compound	space group	system	theory	distance from Y to its nearest atom (in the bulk) [Å]	Löwdin charge of Y (in the bulk) [e]
cubic tungsten (W)	Im-3m	W-site Y at an edge dislocation with b ∥ ⟨100⟩, b = ⟨100⟩, line direction ⟨011⟩, slip plane (011), defect spacing of 8.9 Å along the line	DFT (PBEsol)	2.80	-0.43